Computed values

When Hg3ZrS2F6 [P-3m1] is calculated with r²SCAN, the bulk modulus is 32 GPa.

When Sr2YPd4Ga3 [P-4m2] is calculated with r²SCAN, the bulk modulus is 77 GPa.

When La2PdSi [Amm2] is calculated with r²SCAN, the bulk modulus is 58 GPa.

When YAuTe2 [Ima2] is calculated with r2SCAN+rVV10, the bulk modulus is 51 GPa.